Calculated properties

ZnGaInO$_4$ in P2/m, substitutional iridium on the gallium site, with its cations ordered, net spin 1 μB at charge +3 and 0 μB at charge +2
functional: hybrid DFT (HSE06)
ΔQ in the one-dimensional configuration coordinate diagram (+3/+2): 2.06 amu^½ Å
maximum displacement of any atom between the q = +3 and q = +2 geometries: 0.08 angstrom